First-principles data

Ba₂CuSi₂O₇ (P-42₁m, no. 113), at T = 300 K by r2SCAN meta-GGA -> median phonon MFP for thermal transport 30 nm, median group velocity of heat-carrying phonons 2.4 km s⁻¹, median lifetime of heat-carrying phonons 10 ps
Li₂W₂O₇ (lithium ditungstate) (P-1, no. 2), at T = 300 K by r2SCAN meta-GGA -> median phonon MFP for thermal transport 53 nm, median group velocity of heat-carrying phonons 2.3 km s⁻¹, median lifetime of heat-carrying phonons 21 ps